First-principles data

1. Sc4PAsBiSb (P2/m, no. 10): MACE-MPA-0 (machine-learned potential) heat of formation -1.1 eV per atom